Simulation summary

At the PBE0 level, Na2AlInSi4O12 (space group C2) (remark: doubtful: it includes the strain energy of another functional's geometry) shows an alloy formation enthalpy from the C2/c parent compounds NaInSi2O6 and NaAlSi2O6 of 10.83 meV atom⁻¹.